DFT results

* Ni7Ge in P-6m2: r²SCAN shear modulus G 79.8 GPa, Young's modulus of elasticity 212 GPa, Poisson's ratio ν 0.33, crystallographic density D_x 9.28 g/cm^3, bulk modulus −V(∂P/∂V) 208 GPa, Ranganathan–Ostoja-Starzewski anisotropy index 0.28
* BiIn3Te6 in P2_1/m: r2SCAN+rVV10 shear modulus G 10.9 GPa, Young's modulus of elasticity 28.5 GPa, Poisson's ratio ν 0.31, crystallographic density D_x 6.66 g/cm^3, bulk modulus −V(∂P/∂V) 22.7 GPa, Ranganathan–Ostoja-Starzewski anisotropy index 3.3
* BiGaTe in Pm: r2SCAN+rVV10 shear modulus G 11.6 GPa, Young's modulus of elasticity 29.5 GPa, Poisson's ratio ν 0.28, crystallographic density D_x 6.47 g/cm^3, bulk modulus −V(∂P/∂V) 20.3 GPa, Ranganathan–Ostoja-Starzewski anisotropy index 2.9
* Re4Al11 in P-1: r²SCAN shear modulus G 96.7 GPa, Young's modulus of elasticity 242 GPa, Poisson's ratio ν 0.25, crystallographic density D_x 7.66 g/cm^3, bulk modulus −V(∂P/∂V) 159 GPa, Ranganathan–Ostoja-Starzewski anisotropy index 0.53